First-principles data

According to rev-vdW-DF2//r²SCAN+rVV10, the removal of one surface atom as CuF(g) on initially bare Cu(110), after adsorbing 16.7 F per nm² (0.72 nm² cell) (remark: not checked against measurements; a rebuilt layer, which a real surface needn't reach; an upper bound) has an energy required for removal at the least strongly held site found, any ligands being taken from the surface of 3.00 eV.
At the r²SCAN+rVV10 level, an O atom (in C2H3O2; bonded to C, and to Zn of the surface) of reacted acetic acid (split into C2H3O2 (on In and Zn) and H (on O)) on bare amorphous InGaZnO4 (coverage 0.86 per nm²) (remark: one small patch, and a learned potential made the glass; other products may be lower) shows an O-C bond distance of 1.28 Å, an O(adsorbate)-Zn(surface) bond distance of 2.05 Å and a vertical offset Δz from the highest non-H atom of the pre-adsorption surface of -0.1 Å.
At the HSE06 on r²SCAN+rVV10 geometries level, the polar o-phase of ZrO₂ (Pca2_1) with Sn substituting 3.12% of the cations and 1.56% of the O sites left vacant without charge compensation (zero stress, single Zr₃₁SnO₆₃ SQS cell, homogeneous polarization switching with polar and spacer layers interchanged) (remark: not checked against measurements) shows a ferroelectric switching barrier of 44.9 meV per formula unit.
At the ωB97M(2)//PBE0-D3(BJ) level, the gas-phase reaction SiH(CH3)3 → Si(CH3)2 + CH4 (remark: the same calculation in ωB97M-V missed its lab check on main-group barriers) shows a transition-state enthalpy relative to reactants at 298 K, one step of 322.5 kJ/mol.